{"compound": "bare C54-TiSi2(001)", "system": "surface Ti atom (bonded to 8 Si, and to Cl of the adsorbate; 0.1 Å above the adsorbate-free surface's top heavy atom) beside intact adsorbed HfCl4, coverage 0.64 per nm²", "method": "RPBE ΔSCF on r2SCAN+rVV10 geometries", "remark": "its lab check passed, but had no case like this; the thin slab distorts; the surface is metastable, as it has a lower form; partly dissociated, with a bond stretched by over 18%; its calibration, in a metal, may not carry over", "Ti 2p3/2 core-level binding energy (CLBE, Fermi-level reference, aligned to one measured peak) [eV]": 454.09}
{"compound": "bare, unpassivated (100) TiN", "system": "surface Ti atom (bonded to 5 N, and to N of the adsorbate; level with the adsorbate-free surface's top heavy atom; one of 2 alike) beside intact adsorbed Hf(NMe2)4, surface concentration Γ = 0.86 nm⁻²", "method": "PBEsol ΔSCF on r2SCAN+rVV10 geometries", "remark": "its lab check passed, but had no case like this; its calibration, in a metal, may not carry over", "Ti 2p3/2 core-level binding energy (CLBE, Fermi-level reference, aligned to one measured peak) [eV]": 454.90}